Simulation summary

crystal, system, method, remark, free energy of adsorption with harmonic vibrational contributions at 200 °C and 10 Pa [eV], free energy of adsorption with harmonic vibrational contributions at 300 °C and 10 Pa [eV], free energy of adsorption with harmonic vibrational contributions at 400 °C and 10 Pa [eV]
MeCpH adsorbed on Ir(111), MeCpH: 1-methylcyclopentadiene, optB88-vdW//rev-vdW-DF2, the same calculation in rev-vdW-DF2 missed its lab check on binding energies, -0.91, -0.60, -0.30
SiH3Cl_ads on molybdenum (110), -, rev-vdW-DF2, "this method missed its lab check on binding energies; some starts fell apart, so it may be short-lived", -1.36, -1.11, -0.86
O2_ads on copper (111), -, rev-vdW-DF2, this method missed its lab check on binding energies, 0.20, 0.45, 0.69
SiBr3N(CH3)2* on Si-terminated t-MoSi2(112), -, r2SCAN+rVV10//rev-vdW-DF2, the same calculation in rev-vdW-DF2 missed its lab check on binding energies, 0.42, 0.72, 1.02
AlHBr2 on Al-terminated γ-TiAl(110), -, rev-vdW-DF2, this method missed its lab check on binding energies, -0.76, -0.50, -0.23
SiF3N(CH3)2 on a C54 TiSi2(131) surface terminated by both Si and Ti atoms (indexed with a < b < c), -, rev-vdW-DF2, this method missed its lab check on binding energies, 0.31, 0.59, 0.87
BH2OC(CH3)(CHC(CH3)(O)) adsorbate on Ru(10-15), -, RPBE//rev-vdW-DF2, the same calculation in rev-vdW-DF2 missed its lab check on binding energies, 0.27, 0.58, 0.88
adsorbed AlH2(Me-amd) on the mixed Al/Ni-terminated NiAl(110) surface, "Me-amd: N,N'-dimethylacetamidinate", RPBE//rev-vdW-DF2, the same calculation in rev-vdW-DF2 missed its lab check on binding energies, 0.02, 0.29, 0.56
AlClI2 adsorbed on Al-terminated Al3Ti(110), -, RPBE//rev-vdW-DF2, "the same calculation in rev-vdW-DF2 missed its lab check on binding energies; some starts fell apart, so it may be short-lived", 0.05, 0.32, 0.59
SiF3I on the Ni/Si-terminated (111) surface of NiSi, -, r2SCAN+rVV10//rev-vdW-DF2, the same calculation in rev-vdW-DF2 missed its lab check on binding energies, 0.78, 1.02, 1.26
CH3NCH2 adsorbed on Al/Rh-terminated RhAl(110), -, r2SCAN+rVV10//rev-vdW-DF2, the same calculation in rev-vdW-DF2 missed its lab check on binding energies, -0.10, 0.17, 0.45
SiCl2_ads on rhodium (211), -, optB88-vdW//rev-vdW-DF2, "the same calculation in rev-vdW-DF2 missed its lab check on binding energies; some starts fell apart, so it may be short-lived", -2.41, -2.15, -1.89
WF3_ads on tungsten (110), -, optB88-vdW//rev-vdW-DF2, the same calculation in rev-vdW-DF2 missed its lab check on binding energies, -3.94, -3.65, -3.36
Al(C2H5)Br2/Al3Ta(110) (Al-terminated), -, RPBE//rev-vdW-DF2, the same calculation in rev-vdW-DF2 missed its lab check on binding energies, 0.21, 0.49, 0.76
AlH2I on the Al/Co-terminated (110) surface of CoAl, -, rev-vdW-DF2, "this method missed its lab check on binding energies; some starts fell apart, so it may be short-lived", -2.39, -2.14, -1.89
SiO/TaSi2(10-12) (Si-terminated), -, r2SCAN+rVV10//rev-vdW-DF2, the same calculation in rev-vdW-DF2 missed its lab check on binding energies, -1.75, -1.50, -1.25
CH3NH2/CoSi2(111) (Si-terminated), -, r2SCAN+rVV10//rev-vdW-DF2, the same calculation in rev-vdW-DF2 missed its lab check on binding energies, -0.12, 0.12, 0.36